compound, symmetry, system, theory, remark, result
cubic Mo, Im-3m, "interstitial carbon paired with off-centre substitutional fluorine on the molybdenum site, 108-site cell, pair separation 2.51 Å, no common host neighbours, C with 5 and F with 5 Mo neighbours", r2SCAN, -, distance of the fluorine atom from its nominal lattice position 1.17 Å
reaction Al(N(CH3)2)2(Cp)* → Al(N(CH3)2)(Cp)* + N(CH3)2* on Al/Cu-terminated θ-CuAl2(101), -, -, r2SCAN+rVV10//rev-vdW-DF2, the same calculation in rev-vdW-DF2 missed its lab check; the surface itself rearranges, activation energy (Ea) relative to the adsorbed reactant state 0.47 eV